Simulation summary

* Rb$_2$HfCl$_6$ (rubidium hafnium chloride), (10-11)-oriented slab, slab thickness ca. 12 Å, Miller indices {111} in the underlying cubic lattice, Tl substitution at the outermost Rb positions: HSE12 computed bandgap 5.6 eV
* orthorhombic Y$_5$Ir$_2$In$_4$ intermetallic (Pbam), neutral In antisite on the Ir site, 44-atom supercell, elemental reference states: r2SCAN+SOC (remark: doubtful: it includes the strain energy of another functional's geometry) E$_{form}$ 1.0 eV
* CsAu2As (Cmcm): MACE-MPA-0+D3(BJ) (machine-learned potential) Voigt–Reuss–Hill shear modulus 5.96 GPa, modulus of elasticity (Hill average) 16.33 GPa, Γ-point frequency of the computational cell's topmost phonon branch 265.4 cm-1, Poisson's ratio (Voigt–Reuss–Hill average) 0.369, longitudinal acoustic velocity (polycrystalline average) 1.948 km/s, aggregate shear-wave velocity V$_S$ 0.889 km/s
* orthorhombic Ba$_2$MgP$_2$ (barium magnesium phosphide) (Cmc2$_1$), (1 0 0) surface plane, 6.6 Å thick layer: r2SCAN meta-GGA computed bandgap 0.4 eV
* tetragonal Mg$_4$PdAl intermetallic (I422), (1 0 0) surface plane, 13.4 Å thick layer: MS-B86bl near-Fermi-level density of states (DOS, window half-width ≈ 0.2 eV) 0.441 states/eV per atom
* orthorhombic TaRh$_2$ intermetallic (Pnma), (0 0 1) surface plane, 4.1 Å thick layer: HSE06 hybrid DFT near-Fermi-level density of states (DOS, window half-width ≈ 0.2 eV) 0.461 states/eV per atom
* orthorhombic Hf$_2$AlSi$_2$ (hafnium aluminum silicide) (Immm), (1 0 0) surface plane, 7.7 Å thick layer: HISS work function φ 4.4 eV
* monoclinic VInO$_4$ (C2/m), substitutional Zr on the vanadium site (site 1 of 2), 1 out of 4: MS1 (remark: doubtful: it includes the strain energy of another functional's geometry) ΔE$_{sub}$ -0.3 eV
* trigonal BaBi$_2$O$_6$ (barium bismuth oxide) (P-31m), (10-11) surface plane, 3.7 Å thick layer: GGA-PBEsol electron affinity 5.3 eV
* cubic Mg$_2$LaAg intermetallic (F-43m): HISS near-Fermi-level density of states (DOS, window half-width ≈ 0.4 eV) 0.503 states/eV per atom
* HfTi5N4 (P-1), O substituting for N (next to 1 Hf and 5 Ti), 1 in 12: HSE06 hybrid DFT near-Fermi-level density of states (DOS, window half-width ≈ 0.4 eV) 0.383 states/eV per atom
* tetragonal Hf$_2$CrN$_3$ (hafnium chromium nitride) (I4/mmm): GGA-PBEsol magnetic moment 0.4 Bohr magnetons per atom
* monoclinic CrPO$_5$ (Cc), neutral vacant O site (site 2 of 5), 28-atom simulation cell: r2SCAN meta-GGA cell spin magnetic moment 6 Bohr magnetons, largest atomic spin magnetic moment 2.392 Bohr magnetons
* rhombohedral BaRhZn$_2$ intermetallic (R3m), (11-20) surface plane, 6.5 Å thick layer: HSE06 hybrid DFT work function φ 3.0 eV
* CaNiSi2 (P63/mmc): SevenNet-0 (machine-learned potential) (remark: without LO-TO splitting) ω$_{max}$(Γ) 319 cm-1
* tetragonal MoPd$_6$Zn intermetallic (P4/mmm), neutral Zn antisite on the Mo site, 32-atom simulation cell: HSE06 hybrid DFT near-Fermi-level density of states (DOS, window half-width ≈ 0.4 eV) 0.427 states/eV per atom
* hexagonal Zr$_3$CN$_2$ (P-6m2), neutral vacant C site, 36-atom simulation cell: GGA-PBEsol near-Fermi-level density of states (DOS, window half-width ≈ 0.4 eV) 0.293 states/eV per atom
* orthorhombic RbNa$_2$Bi intermetallic (Pmmn), (0 1 0) surface plane, 10.8 Å thick layer: r2SCAN meta-GGA γ$_{surf}$ 0.3 J/m^2
* tetragonal BaPtN (barium platinum nitride) (P4$_2$/mmc), neutral vacant N site, 24-atom simulation cell: r2SCAN meta-GGA average outward movement of the atoms coordinating the defect site -0.230 Å, largest displacement of a host atom 0.230 Å
* monoclinic Mg$_2$CdTe$_3$ (magnesium cadmium telluride) (Cc), (0 1 0) surface plane, 13.7 Å thick layer: PET-OMat-S (machine-learned potential) γ$_{surf}$ 0.3 J/m^2
* MoWS$_2$Te$_2$, substitutional Se on the S site (next to 1 Mo and 2 W) in a sheet, 1 out of 12: r2SCAN meta-GGA (remark: doubtful) ionization potential 4.5 eV
* V4MoIr5 (P4/mmm), (110) surface, 5.8 Å film: GGA-PBEsol γ$_{surf}$ 3.4 J/m^2
* Pd7SnP2 (Fmmm), Au substituting for Pd (12-fold site), 1 in 21: GGA-PBEsol ΔE$_{sub}$ 0.9 eV
* Ta4WRu, (110) film, about 9 Å thick, with Co for the outermost Ru: HSE12s (remark: doubtful) near-Fermi-level density of states (DOS, window half-width ≈ 0.2 eV) 0.537 states/eV per atom